Zr3N in R-3c, neutral N vacancy, 32-atom cell by HSE06 => density of states within about 0.4 eV of the Fermi level 0.566 states/eV per atom
C15 TiCo2, Ti-site Cu (CuTi), on 1 of 8 sublattice sites by PBEsol => density of states within about 0.4 eV of the Fermi level 1.385 states/eV per atom
Fe6Co in I4/mmm by r2SCAN => density of states within about 0.4 eV of the Fermi level 0.562 states/eV per atom, spin polarisation near the Fermi level -52.63 %, largest spin moment on one atom 2.896 μB
monoclinic MgMn2Pd5 in C2/m by LDA => density of states within about 0.4 eV of the Fermi level 0.472 states/eV per atom, largest spin moment on one atom 3.597 μB
cubic V4PdAu3Ni16 in P-43m by PBEsol (remark: doubtful: the average over energy may be far from the value at the Fermi level itself, and can even change the other way) => density of states within about 0.4 eV of the Fermi level 1.089 states/eV per atom
Z-phase NbCrN, neutral N-on-Cr antisite (NCr), 24 atoms per supercell by HSE12 => density of states within about 0.4 eV of the Fermi level 0.267 states/eV per atom
orthorhombic ScHfZr6 in Amm2 by HSE06 => density of states within about 0.4 eV of the Fermi level 0.588 states/eV per atom
TiMn3Ir2Al2 in P-4m2 by PBEsol (remark: doubtful) => density of states within about 0.4 eV of the Fermi level 0.574 states/eV per atom, spin polarisation near the Fermi level 76.34 %, largest spin moment on one atom 2.752 μB
monoclinic Ta2Nb5 in C2/m, neutral vacant Nb site (VNb) (next to 5 Nb and 3 Ta), 28 atoms per supercell by r2SCAN+SOC => density of states within about 0.4 eV of the Fermi level 1.222 states/eV per atom
orthorhombic Ta7Nb5 in Cmmm by PBEsol => density of states within about 0.4 eV of the Fermi level 1.349 states/eV per atom
tetragonal MgCe2Cu2 in P4/mbm, Mg-site Ca (CaMg), on 1 of 6 sublattice sites by MGGAC (remark: doubtful) => density of states within about 0.4 eV of the Fermi level 1.016 states/eV per atom
tetragonal Ni2B in I4/mcm, B-site Al (AlB), with 25% aluminum by PBEsol (remark: doubtful: the k-mesh, or the interpolation on it, may be too coarse) => density of states within about 0.4 eV of the Fermi level 0.668 states/eV per atom
trigonal TiTa2WN4 in P3m1, Ta-site Pb (PbTa) (site 1 of 2), on 1 of 8 sublattice sites by rMS-RPBEl => density of states within about 0.4 eV of the Fermi level 0.292 states/eV per atom
tetragonal Sc12ZnIn3 in P4/mmm, In-site Mg (MgIn) (site 2 of 2), on 1 of 6 sublattice sites by PBEsol => density of states within about 0.4 eV of the Fermi level 1.422 states/eV per atom
Mn2CoPt2Ni11 in Pmmm, neutral Ni vacancy (site 1 of 4), 32-atom cell by PBEsol => density of states within about 0.4 eV of the Fermi level 1.421 states/eV per atom, spin polarisation near the Fermi level -22.85 %, net spin moment of the cell 29.05 μB, largest spin moment on one atom 3.290 μB
orthorhombic Zr3S in Cmcm, S-site Br (BrS), on 1 of 6 sublattice sites by HSEsol => density of states within about 0.4 eV of the Fermi level 0.506 states/eV per atom